{"compound": "OH-terminated amorphous SiO2 (4.1 OH nm⁻²)", "system": "tetrakis(dimethylamido)hafnium adsorbed on a full inhibitor layer of 1,3-dimethylimidazol-2-ylidene (bound by IMe + H* → C5H9N2*; 0.7 per nm²), 1.45 nm² surface unit cell, gas-phase pressure of 10 Pa", "method": "transition-state theory on r2SCAN+rVV10", "remark": "not checked against measurements; one patch of a glass that a learned potential made; the slab has a lower form; with estimated vibrations", "log10 θ_eq of the intact molecule at 250 °C, neglecting reactions": -5.7}
{"compound": "bare Ru(0001) slab", "system": "dicarbonyl(cyclopentadienyl)cobalt adsorbed on a full inhibitor layer of acetylacetone (enol) (bound by Hacac → C5H7O2* + ½ H2; 2.5 per nm²), 1.57 nm² surface unit cell, gas-phase pressure of 10 Pa", "method": "transition-state theory on rev-vdW-DF2//r2SCAN+rVV10", "remark": "not checked against measurements; it binds more strongly between the inhibitors; rates may be too high at low temperature; with estimated vibrations", "log10 θ_eq of the intact molecule at 250 °C, neglecting reactions": -8.1}
{"compound": "bare W(110) slab", "system": "tetrakis(dimethylamido)hafnium adsorbed on a full inhibitor layer of pyridine (bound by pyridine → C5H4N* + ½ H2; 4.7 per nm²), 1.48 nm² surface unit cell, gas-phase pressure of 10 Pa", "method": "transition-state theory on optB88-vdW//r2SCAN+rVV10", "remark": "not checked against measurements; with estimated vibrations", "log10 θ_eq of the intact molecule at 250 °C, neglecting reactions": -8.0}
{"compound": "amorphous Si3N4 surface with 4.3 NH2 nm⁻² and 4.3 NH nm⁻²", "system": "(cyclopentadienyl)tris(dimethylamido)hafnium adsorbed on a full inhibitor layer of 2,2,6,6-tetramethyl-3,5-heptanedione (enol) (bound by Hthd + NH2* → C11H19O2* + NH3; 1.7 per nm²), 1.16 nm² surface unit cell, gas-phase pressure of 10 Pa", "method": "transition-state theory on HSE06-D3(BJ)//r2SCAN+rVV10", "remark": "not checked against measurements; one patch of a glass that a learned potential made; the slab has a lower form; with estimated vibrations", "log10 θ_eq of the intact molecule at 250 °C, neglecting reactions": -8.9}